DFT results

## free-standing (100) slab of tetragonal (P42/nmc) HfO₂ with 8 cation layers, hkl for a 3.6 × 3.6 × 5.2 Å cell, 3 O_ads (peroxo) per 37 Å² cell per side
r²SCAN+rVV10 results
remark: not checked against measurements
energy of the uncleaved crystal above the bulk monoclinic phase (space group P21/c): 127.8 meV per cation

## a free-standing (111) film of 5 cation layers cut from polar orthorhombic (Pca21) ZrO2, polar axis c, with 2 × (O replaced by 2 F) on each face per 46 Å² cell
PBEsol on r²SCAN+rVV10 geometries results
remark: not checked against measurements
energy of the uncleaved crystal above the bulk monoclinic phase (space group P21/c): 52.3 meV per cation

## freestanding Hf₀.₅Zr₀.₅O₂ membrane with (111) faces and 5 cation layers, derived from the polar oIII polymorph (Pca2_1), polar c axis, alternating Hf/Zr planes, 4 × (O → 2 F) per 45 Å² surface cell on each side
PBEsol on r²SCAN+rVV10 geometries results
remark: not checked against measurements
energy of the uncleaved crystal above the bulk monoclinic phase (space group P21/c): 55.2 meV per cation
vacuum-level shift on going from the negatively to the positively polarised face: -0.62 eV